DFT results

compound  case  theory  remark  log10 γ (reaction probability per gas-phase collision with the surface, no blocking by the layer, 300 °C)
the reaction Ru(CH2CHCH2)2(cod)* → Ru(CH2CHCH2)(CH2CCH2)(cod)* + H* on Ru(0001) precovered with 1.9 CH2CHCH2 per nm²  1.59 nm² cell, cod: 1,5-cyclooctadiene  harmonic transition-state theory on RPBE//rev-vdW-DF2  any barrier to entering the layer is left out; may be too fast, as any rise to the separated fragments isn't counted  -15.8
CH3OH* → CH3O* + H* on acac-precovered Mo(110) (2.3 acac/nm²)  1.75 nm² cell, acac: acetylacetonate  harmonic transition-state theory on RPBE//rev-vdW-DF2  the layer has a lower arrangement that the search missed; the barrier may be too high, as the path starts above the reactants' lowest state; any barrier to entering the layer is left out  -8.3